Calculated properties

* amorphous SiO2 with 4.1 OH per nm², band of the O-H stretch of hydrogen-bonded OH bonded to Hf and Si (one mode per cell) at the reacting site before the step O-H* + O-HfI3* → (O)2HfI2* + HI (earlier: HfI4 binds at O-H and loses I as HI), 1.5 nm² cell: rev-vdW-DF2 (remark: one small patch, and a learned potential made the glass) mean length of the stretching bonds 0.994 Å
* cubic Y2O3, Pd interstitial (Pd_i), in the lowest form on its migration path: r2SCAN (remark: the supercell may bias an open shell's anisotropy; not checked against measurements) lowest principal value of the elastic dipole (positive if it expands the crystal) (charge +2, Fermi level at the valence band top) 8.8 eV, middle principal value of the elastic dipole (positive if it expands the crystal) (charge +2, Fermi level at the valence band top) 8.8 eV, highest principal value of the elastic dipole (positive if it expands the crystal) (charge +2, Fermi level at the valence band top) 10.6 eV
* bare monoclinic-phase HfO2 (-111) substrate, C atom (bonded to N and 3 C; one of 2 alike) of intact adsorbed SiH2(NHtBu)2, coverage 0.76 per nm²: r2SCAN on r2SCAN+rVV10 geometries (remark: at best metastable, as a reacted form is lower) Bader charge of C (ground state) 0.39 e, Bader charge of C (with the core hole, counting its charge) -0.71 e, adsorbate's gain of Bader electrons with the core hole (which overstates the charge transfer) 0.15, range of the initial-state C 1s shifts over the like atoms (highest less lowest) 0.09 eV
* a-In–Ga–Zn–O with cation ratio In:Ga:Zn = 1:3:2, interstitial H (charge +1): r2SCAN (remark: not checked against measurements; a learned potential made the glass; without the cell's charged background, about 0.2 eV higher per unit of positive charge; with the core hole its sign may differ; some sites include a lasting rearrangement of the glass) initial-state O 1s binding-energy shift (averaged over the O other than a hydroxyl's within 4 Å of the defect, relative to the same atoms without it, mean over 35 sites) 0.12 eV, initial-state O 1s binding-energy shift (averaged over the O other than a hydroxyl's within 4 Å of the defect, relative to the same atoms without it, lowest of 35 sites) -0.08 eV, initial-state O 1s binding-energy shift (averaged over the O other than a hydroxyl's within 4 Å of the defect, relative to the same atoms without it, highest of 35 sites) 0.26 eV
* Si(111), with one OH on each top Si atom, ordered monolayer of the silanetriol C4H12O3Si (O-H* + R-Si(OH)3 → O-Si(OH)2R* + H2O, R = butyl), 3.13 molecules per nm², 2 per cell: BEEF-vdW on rev-vdW-DF2 geometries (remark: this kind of calculation missed its lab check; such changes were mostly too negative; the silanes aren't cross-linked) change in work function on coating (the step in the vacuum level, with no band bending) 0.71 eV
* Mo [Im-3m], Sn randomly substituted for Mo, 12.0 per 100 lattice sites: PBEsol shortest distance from Sn to the nearest Sn 2.83 Å, shortest distance from Sn to the nearest Mo 2.68 Å, shortest distance from Mo to the nearest Mo 2.54 Å
* amorphous In-Ga oxide (In:Ga = 1:2), In atom (with a share of the trapped electrons; neighbours O at 2.12, 2.18, 2.20 and 2.26 Å; nearest metal In at 2.92 Å; 3.71 Å from the defect) at interstitial H (charge -1; as a hydroxyl; nearest metals In at 2.5 Å, In at 2.5 Å, In at 2.5 Å, Ga at 2.9 Å and Ga at 3.1 Å): r2SCAN (remark: such values missed their lab check, which had only other elements; a learned potential made the glass; metals trap two of the electrons, and in HSE06 such forms are almost never as stable as charge +1; includes a lasting rearrangement of the glass) quadrupole coupling C_Q of ¹¹⁵In -195 MHz, field-gradient asymmetry η 0.78
* glassy Ga2O3, O atom (bonded to 3 Ga; 3.60 Å from the defect) at an O vacancy holding one H (charge -1; as H on metal; the missing O was bonded to 3 Ga; nearest metals Ga at 2.0 Å, Ga at 2.0 Å, Ga at 2.6 Å, Ga at 2.7 Å and Ga at 3.0 Å): r2SCAN (remark: such values missed their lab check; a learned potential made the glass; metals trap two of the electrons) quadrupole coupling C_Q of ¹⁷O 4.51 MHz, field-gradient asymmetry η 0.35
* hexagonal GaN, Fe–Be complex (Fe_Ga–Be_Ga), in its lowest form at each charge: r2SCAN (remark: not checked against measurements) relaxation volume (charge -1, Fermi level at the valence band top) -6.2 Å³, relaxation volume (charge -1, Fermi level at the conduction band bottom) -11.9 Å³, slope of the formation energy with tensile biaxial strain in the (001) plane (charge -1, Fermi level at the valence band top) 143 meV/%, slope of the formation energy with tensile strain under uniaxial stress along [100] (charge -1, Fermi level at the valence band top, minimum over orientations) 47 meV/%, slope of the formation energy with tensile strain under uniaxial stress along [100] (charge -1, Fermi level at the valence band top, maximum over orientations) 51 meV/%
* O interstitial near the Ge(001) interface with HfO2, 0.5 Å into the Ge from interface 1, the upper (001) face of Ge against HfO2, bonded to 2 Ge at charge +2, bonded to 1 Ge + 1 Hf at charge -2: r2SCAN (remark: one site in one model; a metastable level in HSE06; the defect moves or rebonds away from this site; its depth differs with its charge; the same calculation in HSE06 missed its lab check) transition level above valence band of Ge (-1/-2) 0.10 eV
* the reaction Ti(CH3)Cl3* → TiCl3* + CH3* on Al-terminated γ-TiAl(110) precovered with 8.8 Cl per nm², 1.37 nm² cell: rev-vdW-DF2 (remark: this method missed its lab check on clean surfaces' barriers; the layer has a lower arrangement that the search missed; the surface itself rearranges; counts from the reactant's rearranged layer; the top may be too high, as its layer is in a higher form than the reactant's; the search may have missed a lower arrangement of the layer; may include a further rebuilding of the surface; the layer is metastable; no saddle, and the path may rise further) energy of the proposed path's top relative to the gas-phase reactant 1.32 eV
* a-In–Ga–Zn–O with cation ratio In:Ga:Zn = 1:2:1, Ga atom (neighbours O at 1.85, 1.96, 1.97 and 2.19 Å; H at 1.60 Å; nearest metal Ga at 3.04 Å; 1.6 Å from the defect) at interstitial H (charge -1; as H on metal; nearest metals Ga at 1.6 Å, Zn at 2.1 Å, In at 2.8 Å, Zn at 3.0 Å and Zn at 3.2 Å): HSE06 on r2SCAN geometries (remark: such values missed their lab check; a learned potential made the glass; usually not the lowest form at this charge) quadrupole coupling C_Q of ⁷¹Ga -32.5 MHz, field-gradient asymmetry η 0.25
* VN [P-6m2], Rh migration by the vacancy mechanism, on N's site, paired with a vacancy of N, rich limits set by the pure elements or spontaneous vacancies, ignoring other compounds: optB86b-vdW on r2SCAN geometries (remark: the same calculation in r2SCAN missed its lab check; may not be converged with the cell's size; an upper bound; diffusion in real samples may be far faster) activation energy of diffusion with equilibrium vacancies (V-rich) 3.54 eV, activation energy of diffusion with equilibrium vacancies (N-rich) 6.27 eV
* the reaction SiH4* → SiH3* + H* on Si-terminated tetragonal MoSi2(112) precovered with 6.5 I per nm², 1.24 nm² cell: optB88-vdW//rev-vdW-DF2 (remark: the same calculation in rev-vdW-DF2 missed its lab check on clean surfaces' barriers; the layer has a lower arrangement that the search missed; the surface itself rearranges) energy of the transition state relative to the gas-phase reactant 1.02 eV
* gas-phase ligand exchange Rh(hfac)(CO)2 + Zn(C2H5)2 → Rh(C2H5)(CO)2 + Zn(C2H5)(hfac), hfac: hexafluoroacetylacetonate: PBE0-D3(BJ)//ωB97X-D3(BJ) (remark: not checked against measurements) activation enthalpy at 298 K (from separated reactants, singlet path) 12.4 kJ/mol
* gas-phase proton-transfer reaction Ta(NH2)Br4 + NH3 → Ta(NH2)2Br3 + HBr: CCSD(T)//ωB97X-D3(BJ) (remark: the same calculation in ωB97M-V missed its lab check on transition metals' reaction enthalpies) reaction enthalpy at 298 K 39.0 kJ/mol
* WSi2 [I4/mmm], Pd interstitial (Pd_i): optB86b-vdW on r2SCAN geometries (remark: not checked against measurements; may not be converged with the cell's size) solution energy (against bulk Pd) 4.04 eV
* MnCl2(10-14), reaction Mn* + 2 Cl* + HCOOH(g) → Mn vacancy + MnCl(HCOO)(g) + HCl(g) at a top Mn atom (originally bonded to 5 Cl), 1.58 nm² cell: ωB97M-V//r2SCAN+rVV10 (remark: r2SCAN+rVV10 missed its lab check on which materials etch) overall reaction energy per atom removed 3.25 eV
* baddeleyite (ZrO2), H–La complex (H_i–La_Zr), charge +1, spin 1/2, about C1 symmetry, nucleus: Zr with 7 O at 2.03 to 2.45 Å, 2.06 Å from the atom with the most spin: r2SCAN on HSE06 geometries (remark: a lower, rearranged state exists; the isotropic part lacks core polarization; in a test radical the isotropic part was over 25% off the all-electron value) axial ⁹¹Zr hyperfine coupling b (A∥ = a + 2b) 0.74 MHz
* freestanding (111)-oriented ZrO2 thin film 6 cation layers thick, cut from the ferroelectric orthorhombic Pca2_1 phase, polar axis c, with 1 × (OH⁻ added on the positive face and H⁺ added on the negative face), doped with 2 Al for Zr and 1 O vacancy per 46 Å² cell, dopants in the outermost cation layer at the polarization's negative face: r2SCAN+rVV10 (remark: not checked against measurements; includes a lasting rearrangement of the host; sensitive to the arrangement of H) change on doping in the vacuum-level step (polarization's positive face minus polarization's negative face) -0.90 eV
* short-circuited Ru(0001)/HfO2(111)/Ru(0001) capacitor with a polar Pca2_1 film, 6 cation planes thick, hcp Ru strained to fit the film, abrupt single-domain model, polarization counted from cubic fluorite, with 1/2 H added for each outermost cation at its top interface: RPBE on r2SCAN+rVV10 geometries (remark: not checked against measurements; such voltages were far off in lab checks, mostly with the wrong sign) built-in voltage (top electron barrier minus bottom, at zero displacement field) 0.03 V
* w-AlN, vacancy–Ca complex (V_N–Ca_Al), net spin 1 μB at charge -1 and 0 μB at charge -2: HSE06 + one-dimensional multiphonon theory (remark: depends on where the coupling is taken; such values missed their lab check badly, and real capture can be far faster) direct multiphonon capture cross-section at 300 K (electron capture at charge -1) 7.5e-20 cm², direct multiphonon capture cross-section at 150 K (electron capture at charge -1) 1.8e-20 cm², direct multiphonon capture cross-section at 450 K (electron capture at charge -1) 1.4e-19 cm², direct multiphonon capture coefficient at 300 K (electron capture at charge -1) 1.6e-12 cm³/s, activation energy of the capture cross-section near 300 K (electron capture at charge -1) 0.05 eV
* a shorted capacitor of wurtzite AlN (0001) between Pt(111) electrodes, 8 cation planes thick, fcc Pt strained to fit the film, abrupt single-domain model, with 1 N removed and 1 O added for each outermost cation at its top interface, polarized toward the top interface, planes counted from the interface that the polarization points away from: r2SCAN+rVV10 (remark: not checked against measurements; an electrode reconstructed) out-of-plane polar cation-anion offset in cation plane 1 0.47 Å, out-of-plane polar cation-anion offset in cation plane 2 0.54 Å, out-of-plane polar cation-anion offset in cation plane 3 0.54 Å, out-of-plane polar cation-anion offset in cation plane 4 0.55 Å, out-of-plane polar cation-anion offset in cation plane 5 0.55 Å, out-of-plane polar cation-anion offset in cation plane 6 0.54 Å
* gaseous TaCl4(SMe), name: tetrachloro(methanethiolato)tantalum: CCSD(T)//ωB97X-D3(BJ) (remark: not checked against measurements) vertical ionization energy 9.84 eV, adiabatic ionization energy 8.86 eV, vertical electron affinity 2.16 eV, adiabatic electron affinity 2.48 eV, anion vertical detachment energy 2.68 eV